Cu/Pt(2 ML)/Ru(0001) (single adatom, pseudomorphic film) / RPBE (remark: not checked against measurements; the added element's arrangement is assumed) / hopping diffusion barrier in the easiest direction: 0.136 eV
[Ti(C6H8N3O2)(OH)3] (solvent: water), distorted octahedral, singlet, ligand bound by 1 amine N, 1 carboxyl O and 1 ring N, protonated at ring N; ligand, in any protonation state: L-histidinate / ωB97M-V/SMD//B3LYP-D4 with no outer waters / HOMO energy: -8.938 eV / LUMO energy (may be a diffuse state): 0.602 eV / continuum solvation energy: -162.8 kJ/mol / dipole moment: 14.17 D
wurtzite GaN with Zn on 8.33% of the cation sites and Hf on 8.33% of the cation sites, (0001) film at -2% biaxial strain, one quasi-random Ga40Zn4Hf4N48 cell, single domain / r2SCAN+rVV10 / clamped-ion piezoelectric constant e33: -0.99 C/m² / internal-strain part of the piezoelectric constant e33: 1.79 C/m² / clamped-ion elastic constant C33: 464 GPa
bare W(110) surface, inhibitor layer of ethanethiol (bound by EtSH → C2H5S* + ½ H2), cell footprint 1.48 nm² / r2SCAN+rVV10 (remark: this method missed its lab check on layers' densities and losses; the full layer's count is a toss-up) / reaction energy per added molecule (from 5.4 to 6.1 per nm²): -1.83 eV / reaction energy per added molecule (from 6.1 to 6.7 per nm²): -0.72 eV
Ge-I, (F_i–O_i) defect complex, at the measured lattice, charge -1, atom: O with 2 Ge at 1.79 to 1.80 Å, part of the defect / r2SCAN ΔSCF (remark: such values missed their lab check; one k-point can split like atoms by about 0.3 eV) / core-level O 1s binding-energy shift (relative to interstitial O at charge 0): -0.33 eV / initial-state part of the O 1s shift (relative to interstitial O at charge 0): -0.34 eV / final-state (screening) part of the O 1s shift (relative to interstitial O at charge 0): 0.01 eV
a-Si3N4 with 4.3 F/nm² and 4.3 NH/nm², butanethiol adsorbed, cell footprint 1.16 nm² / r2SCAN+rVV10 (remark: one patch of a glass that a learned potential made; the slab has a lower form) / shortest distance from the molecule's S to the surface's H: 2.69 Å / net Bader charge of the adsorbed molecule: 0.03 e
interstitial H in amorphous Ga-Zn oxide (Ga:Zn = 1:2), 156-atom sample no. 7 / DD-PBE0 + transition-state theory with r2SCAN prefactors (remark: a learned potential made the glass; the activation energy is too high, to judge by measurements) / log10 of the defect's diffusivity in cm²/s (at 100 °C, Fermi level at the conduction band minimum, with trapping at charge -1): -22.6 / log10 of the defect's diffusivity in cm²/s (at 200 °C, Fermi level at the conduction band minimum, with trapping at charge -1): -18.1 / log10 of the defect's diffusivity in cm²/s (at 300 °C, Fermi level at the conduction band minimum, with trapping at charge -1): -15.3 / log10 of the defect's diffusivity in cm²/s (at 400 °C, Fermi level at the conduction band minimum, with trapping at charge -1): -13.2
amorphous-phase Ga2O3, O atom (neighbours Ga at 1.88 Å (which has 5 O), Ga at 1.92 Å (4 O), Ga at 1.99 Å (6 O)), quenched, defect-free, sample ID 4, 1 eV broadening applied, energy calibrant: measured ZnO peak / r2SCAN with half a core hole (remark: such values missed their lab check; a learned potential made the glass) / onset of the O K-edge absorption (where the cross-section reaches 0.25 Mb): 532.58 eV / centroid of the O K-edge absorption (over 528 to 548 eV): 539.50 eV / peak energy of the O K-edge absorption (1st of 4 peaks): 535.4 eV / peak energy of the O K-edge absorption (2nd of 4 peaks): 538.0 eV / peak energy of the O K-edge absorption (3rd of 4 peaks): 540.2 eV / peak energy of the O K-edge absorption (4th of 4 peaks): 546.8 eV
low-density amorphous structure of InGaZnO4 at 4.75 grams per cubic centimetre, O atom (bonded to 2 Ga and 1 Zn; 3.92 Å from the defect) at interstitial H (charge +1; as a hydroxyl; nearest metals Zn at 2.4 Å, Zn at 2.4 Å, Ga at 2.7 Å, In at 2.9 Å and Zn at 3.4 Å) / HSE06 on r2SCAN geometries (remark: such values missed their lab check; a learned potential made the glass) / quadrupole coupling C_Q of ¹⁷O: 5.59 MHz
wurtzite-type AlN with scandium on 41.7% of the cation sites, segregated to every second (0001) plane, fully relaxed Al28Sc20N48 supercell, single-domain / DFT (PBEsol) / piezoelectric constant e33: 2.17 C/m² / piezoelectric constant e31: -0.62 C/m² / piezoelectric constant e15: -0.30 C/m² / piezoelectric constant e31,f of a clamped film: -2.13 C/m²
gas-phase reaction Ir(MeCp)(cod) → IrH(cod) + cyclo[C(CH2)CHCHCHCH], cod: 1,5-cyclooctadiene / CCSD(T)//PBE0-D3(BJ) (remark: not checked against measurements) / reaction enthalpy at 298 K: 360.9 kJ/mol
amorphous HfO2 with 6.7 OH per nm², reaction [C2H5S]* + Hf(NMe2)4 → NMe2* + [C2H5S]Hf(NMe2)3 (Hf(NMe2)4 = tetrakis(dimethylamido)hafnium) at a full inhibitor layer of ethanethiol (bound by EtSH + OH* → C2H5S* + H2O; 3.3 per nm²), less one molecule per cell,, 1.19 nm² cell / ωB97M-V//r2SCAN+rVV10 (remark: not checked against measurements; in the adsorbed product the ligand only bridges to the surface; one patch of a glass that a learned potential made) / reaction energy (from the separated reactants to the adsorbed products): -1.22 eV
gas-phase reaction Cu(NH2) → Cu + NH2 / ωB97M-V//PBE0-D3(BJ) (remark: not checked against measurements) / bond dissociation enthalpy at 298 K: 257.2 kJ/mol / Gibbs energy of reaction at 298 K and 1 bar: 224 kJ/mol / Gibbs energy of reaction at 500 K and 1 bar: 201 kJ/mol / Gibbs energy of reaction at 700 K and 1 bar: 178 kJ/mol
gaseous InCl(OiPr), name: chloro(isopropoxo)indium / ωB97M-V//ωB97X-D3(BJ) / In 5s share of the extra electron's orbital in the relaxed anion: 45 % / In 5p share of the extra electron's orbital in the relaxed anion: 18 % / O 2p share of the extra electron's orbital in the relaxed anion: 15 % / Cl 3p share of the extra electron's orbital in the relaxed anion: 14 % / root-mean-square radius of the extra electron's orbital in the relaxed anion: 2.2 Å
non-crystalline In–Ga–Zn oxide with [In]:[Ga]:[Zn] = 4:1:1, In atom (neighbours O at 2.05, 2.15, 2.17 and 2.30 Å; H at 1.86 Å; nearest metal Zn at 3.42 Å; 1.86 Å from the defect) at an O vacancy holding one H (charge +1; as H on metal; the missing O was bonded to 2 In and 1 Ga; nearest metals In at 2.0 Å, In at 2.2 Å, Ga at 2.9 Å, In at 3.3 Å and In at 3.9 Å) / HSE06 ΔSCF on r2SCAN geometries (remark: not checked against measurements; a learned potential made the glass; includes a lasting rearrangement of the glass; without the cell's charged background, about 0.2 eV higher per unit of positive charge) / core-level In 3d binding-energy shift (relative to its element's mean in the defect-free film): -0.04 eV
the aqueous equilibrium [Ag(H2O)4]⁺ + C3H4N2 ⇌ [Ag(C3H4N2)(H2O)2]⁺ + 2 H2O, ligand, in any protonation state: imidazole / r2SCAN-D4/SMD//B3LYP-D4 with 12 explicit outer waters (remark: the same calculation in ωB97M-V/SMD missed its lab check; the method's mean absolute error on like measurements is 1.9 log units) / log10 of the binding constant at 25 °C: 3.2